Task: estimate the RPBE//r2SCAN+rVV10 result for the etch step (*O)3SiF + HF(g) + HF(g) → (*O)2SiF2 + *OH + HF(g) (HF breaking the Si-O back bond, with a second HF as the proton's relay) on amorphous SiO2 with 4.1 F per nm² (at the Si that starts bonded to F at 1.56, O at 1.61, O at 1.62 and O at 1.64 Å, whose 1.64 Å bond breaks, 1.45 nm² cell) (remark: r2SCAN+rVV10 missed its lab check on barriers; one patch of a glass that a learned potential made; one site of one small amorphous model; the surface is metastable, as it has a lower form).
Answer: activation energy from the adsorbed state 0.90 eV, transition-state energy relative to the separated reactants 0.97 eV, transition-state energy relative to the adsorbed products 2.26 eV and overall activation energy (maximum energy rise from any state to any later state, desorption included) 0.97 eV